Simulation summary

compound  case  theory  remark  transition level above valence band of monolayer MoS2 (0/-1) [eV]  transition level above valence band of monolayer MoS2 (-1/-2) [eV]
Mo vacancy near the amorphous SiO$_{2}$/monolayer MoS$_{2}$ interface  interface 1, 3.1 Å into the single-layer MoS$_{2}$, bonded to 6 S  r2SCAN+rVV10  one site in one model; includes a wider rearrangement of the stack; the carrier is trapped on other atoms nearby; a broken-symmetry spin state; the same calculation in HSE06 missed its lab check  0.69  1.25